SiO$_{2}$(101) (α-cristobalite) with a surface hydroxyl density of 4.9 nm⁻² in the form of single silanols, etch step (*NH)2(*O)SiF + CH3F(g) → (*NH)(*O)SiF2 + *NH(CH3) (CH3F breaking the Si-N back bond; NH in place of two of the site's O neighbours), 1.63 nm² supercell by ωB97M-V//r²SCAN+rVV10 with a CCSD(T) cluster correction (remark: not checked against measurements) → adsorption energy before reaction (negative if bound) -0.47 eV, ΔE from the separated reactants to the product 0.07 eV
silicon (100)-(2×1) with a single hydrogen on each dimer atom, etch step (*Si)2(*SiH)SiH + HCl(g) → (*Si)2(*SiH)SiCl + H2(g) (HCl replacing H), 1.18 nm² supercell by HSE06-D3(BJ)//r²SCAN+rVV10 (remark: not checked against measurements) → adsorption energy before reaction (negative if bound) -0.22 eV, ΔE$_{rxn}$ (separated reactants → separated products) -0.82 eV, energy of the adsorbed product state with respect to the separated reactants -0.88 eV, desorption energy of the volatile product 0.06 eV